Within r2SCAN+rVV10, F1 O7 Ta3 (Cmmm, orthorhombic) is found to have a formation energy from the elements of -3.11 eV/atom.
Within HSE06, Cu1 Rb2 Se4 Ta1 (Fddd, orthorhombic) is found to have a computed smallest direct gap of 2.71 eV.